DFT results

formula, system, method, remark, result
a regular C-C bond with added Cl near the interface of SiO2 on the polar faces of 4H-SiC (model 4), "1.1 Å into the 4H-SiC from interface 1, the Si face, (0001), of 4H-SiC against SiO2", HSE06 hybrid DFT, one site in one model; the passivant doesn't stay bonded at the defect; the defect moves or rebonds away from this site; not checked against measurements, "binding energy with respect to atomic Cl (positive = exothermic binding), q = 0 → 0 -0.12 eV"
O vacancy with added Cl near the amorphous HfO2/amorphous SiO2 interface, "1.2 Å deep in a-HfO2, measured from interface 1", r2SCAN meta-GGA, one site in one model; not checked against measurements, "binding energy with respect to atomic Cl (positive = exothermic binding), q = 0 → 0 3.94 eV; E_b(Cl) at E_F = E_C of a-HfO2 (vs. free Cl atom, E_b > 0 means bound) 4.47 eV"